Task: estimate the HSE result for Ti on Hf's site next to a vacancy of O in monoclinic HfO2 (P21/c) (in its lowest form at each charge) (remark: the supercell may bias an open shell's anisotropy; not checked against measurements).
Answer: slope of the formation energy with tensile biaxial strain in the (001) plane (charge 0) 47 meV/% and slope of the formation energy with tensile strain under uniaxial stress along [100] (charge 0) 7 meV/%

Task: estimate the HSE result for an Ir_Ge center in argutite (GeO2) (most stable configuration of each charge state) (remark: the supercell may bias an open shell's anisotropy; not checked against measurements).
Answer: slope of the formation energy with tensile biaxial strain in the (001) plane (charge +1, Fermi level at the valence band top) -32 meV/% and slope of the formation energy with tensile strain under uniaxial stress along [100] (charge +1, Fermi level at the valence band top) -9 meV/%

Q: What does HSE give for Cu_i-C_O in alpha-Al2O3 (most stable configuration of each charge state) (remark: the spin is unsure; the supercell may bias an open shell's anisotropy; not checked against measurements)?
A: The slope of the formation energy with tensile biaxial strain in the (001) plane (charge +1, Fermi level at the valence band top) is -127 meV/%, the slope of the formation energy with tensile strain under uniaxial stress along [100] (charge +1, Fermi level at the valence band top, minimum over orientations) is -54 meV/% and the slope of the formation energy with tensile strain under uniaxial stress along [100] (charge +1, Fermi level at the valence band top, maximum over orientations) is -34 meV/%.

Task: estimate the HSEsol result for Zr_In-Zn_In in cubic In2O3 (most stable configuration of each charge state) (remark: the supercell may bias an open shell's anisotropy; not checked against measurements).
Answer: slope of the formation energy with tensile biaxial strain in the (001) plane (charge +1, Fermi level at the valence band top, minimum over orientations) 7 meV/%, slope of the formation energy with tensile biaxial strain in the (001) plane (charge +1, Fermi level at the valence band top, maximum over orientations) 76 meV/%, slope of the formation energy with tensile strain under uniaxial stress along [110] (charge +1, Fermi level at the valence band top, minimum over orientations) 2 meV/% and slope of the formation energy with tensile strain under uniaxial stress along [110] (charge +1, Fermi level at the valence band top, maximum over orientations) 38 meV/%

Task: estimate the r²SCAN result for N_O-Al_Zr in monoclinic ZrO2 (most stable configuration of each charge state) (remark: the supercell may bias an open shell's anisotropy; not checked against measurements).
Answer: slope of the formation energy with tensile biaxial strain in the (001) plane (charge +3, Fermi level at the valence band top) -44 meV/% and slope of the formation energy with tensile strain under uniaxial stress along [100] (charge +3, Fermi level at the valence band top) 27 meV/%

Q: What does HSE give for Mg_Si-B_Si in alpha-quartz SiO2 (P3221, no. 154) (most stable configuration of each charge state) (remark: the supercell may bias an open shell's anisotropy; not checked against measurements)?
A: The slope of the formation energy with tensile biaxial strain in the (001) plane (charge -2, Fermi level at the valence band top) is -32 meV/%, the slope of the formation energy with tensile strain under uniaxial stress along [100] (charge -2, Fermi level at the valence band top, minimum over orientations) is -46 meV/% and the slope of the formation energy with tensile strain under uniaxial stress along [100] (charge -2, Fermi level at the valence band top, maximum over orientations) is 29 meV/%.

Task: estimate the HSE result for Vac_O-Zn_Cu in cuprite Cu2O (most stable configuration of each charge state) (remark: the supercell may bias an open shell's anisotropy; not checked against measurements).
Answer: slope of the formation energy with tensile biaxial strain in the (001) plane (charge 0, minimum over orientations) 28 meV/%, slope of the formation energy with tensile biaxial strain in the (001) plane (charge 0, maximum over orientations) 30 meV/%, slope of the formation energy with tensile strain under uniaxial stress along [110] (charge 0, minimum over orientations) 5 meV/% and slope of the formation energy with tensile strain under uniaxial stress along [110] (charge 0, maximum over orientations) 15 meV/%

Task: estimate the HSE result for H_i-Sr_La in rhombohedral LaAlO3 (R-3c, no. 167) (most stable configuration of each charge state) (remark: rough, as the host's stress is far from linear; the supercell may bias an open shell's anisotropy; depends on the cell's size; not checked against measurements).
Answer: slope of the formation energy with tensile biaxial strain in the (001) plane (charge +1, Fermi level at the valence band top) -89 meV/%, slope of the formation energy with tensile strain under uniaxial stress along [100] (charge +1, Fermi level at the valence band top, minimum over orientations) -71 meV/% and slope of the formation energy with tensile strain under uniaxial stress along [100] (charge +1, Fermi level at the valence band top, maximum over orientations) 46 meV/%

Task: estimate the DD-r2SCAN result for Ti_Hf-Al_Hf in Hf1 O4 Zr1 (Pc, no. 7) (chemically ordered alloy, most stable configuration at every charge state) (remark: the pair may not be bound; the supercell may bias an open shell's anisotropy; not checked against measurements).
Answer: slope of the formation energy with tensile biaxial strain in the (001) plane (charge -3, Fermi level at the valence band top) -57 meV/% and slope of the formation energy with tensile strain under uniaxial stress along [100] (charge -3, Fermi level at the valence band top) 13 meV/%

Task: estimate the DD-r2SCAN result for La on Ca's site next to a vacancy of F in CaF2 (Fm-3m) (in its lowest form at each charge) (remark: the supercell may bias an open shell's anisotropy; not checked against measurements).
Answer: slope of the formation energy with tensile biaxial strain in the (001) plane (charge +1, Fermi level at the valence band top) -89 meV/%, slope of the formation energy with tensile strain under uniaxial stress along [110] (charge +1, Fermi level at the valence band top, minimum over orientations) -30 meV/% and slope of the formation energy with tensile strain under uniaxial stress along [110] (charge +1, Fermi level at the valence band top, maximum over orientations) -20 meV/%

Task: estimate the DD-r2SCAN result for N on O's site next to Zn on Sn's site in rutile SnO2 (P42/mnm) (in its lowest form at each charge) (remark: the supercell may bias an open shell's anisotropy; not checked against measurements).
Answer: slope of the formation energy with tensile biaxial strain in the (001) plane (charge +2, Fermi level at the valence band top) -104 meV/%, slope of the formation energy with tensile strain under uniaxial stress along [100] (charge +2, Fermi level at the valence band top, minimum over orientations) -32 meV/% and slope of the formation energy with tensile strain under uniaxial stress along [100] (charge +2, Fermi level at the valence band top, maximum over orientations) -9 meV/%